DFT results

- wurtzite AlN with Zn on 25% of the cation sites and Si on 25% of the cation sites, stress-free, one quasi-random Al24Zn12Si12N48 cell, single domain: r2SCAN+rVV10 clamped-ion e33 -0.62 C/m², ionic contribution to the piezoelectric coefficient e33 1.71 C/m², elastic constant C33 without internal-strain relaxation 500 GPa
- gas-phase reaction SeCl(NCO)⁻ → SeCl⁻ + NCO: ωB97M-V//ωB97X-D3(BJ) (remark: not checked against measurements) E_diss at 0 K 2.33 eV
- Hdmap adsorbed on Si-terminated NiSi2(111), Hdmap: 1-dimethylamino-2-propanol: rev-vdW-DF2 change in zero-point vibrational energy (ZPVE) upon adsorption 0.06 eV, q_Bader(ads) -0.01 e, adsorption-induced work function change at a coverage of one adsorbate per 1.15 nm² -1.36 eV, largest harmonic frequency of the adsorbed species 3675 cm⁻¹
- amorphous mixed oxide of indium, gallium and zinc in the atomic proportions 2:1:1, In atom (bonded to 6 O; 3.14 Å from the defect) at interstitial H (charge -1; as a hydroxyl; nearest metals Ga at 2.4 Å, In at 2.7 Å, In at 2.9 Å, Zn at 2.9 Å and In at 3.1 Å): HSE06 on r2SCAN geometries (remark: such values missed their lab check, which had only other elements; a learned potential made the glass; the structure isn't a minimum in HSE06; it may ionize in a larger cell; metals trap two of the electrons, and in HSE06 such forms are almost never as stable as charge +1; includes a lasting rearrangement of the glass) ¹¹⁵In C_Q 241 MHz
- bare non-crystalline Al2O3, C atom (in C2H6Al; bonded to 3 H and Al, and to Al of the surface) of reacted AlMe2Cl (split into C2H6Al (on Al and O) and Cl (on Al)), adsorption density 0.90 nm⁻²: r2SCAN ΔSCF on r2SCAN+rVV10 geometries (remark: its lab check passed, but had no case like this; one small patch, and a learned potential made the glass; other products may be lower) C 1s BE (vs. E_vac of the adsorbate-free surface, one-point calibration to experiment) 290.55 eV
- gaseous YCp2⁻, singlet, anion of: bis(cyclopentadienyl)yttrium: ωB97X-D3(BJ) Hirshfeld charge on Y -0.08 e, q_Hirshfeld per Cp ligand -0.46 e
- single Ga atom on freestanding 1H-WS2 monolayer with an S divacancy formed by removing the top and bottom S atoms of one column: HSE06+rVV10 on r2SCAN+rVV10 geometries (remark: the same calculation in r2SCAN+rVV10 missed its lab check) E_ads at the most favorable site, referenced to the isolated atom, positive for binding 2.38 eV, energy of the transition state for crossing the sheet, with the free atom as zero 1.13 eV, lowest-energy-site energy with respect to an adatom on the pristine monolayer -1.38 eV, ETS for penetration vs. adatom on the pristine sheet 2.13 eV
- aqueous-phase reaction between H2O2 and Zr(OH)3(OZrF3) forming ZrF3(OOH) and Zr(OH)4, non-ionized species at 1 mol·L⁻¹ in pure water, solvent not modeled explicitly: DLPNO-CCSD(T)/CBS//B3LYP-D4 plus ωB97M-V/SMD solvation (remark: checked against only a few measurements) free-energy change ΔG from reactants to products at 25 °C 8.8 kJ/mol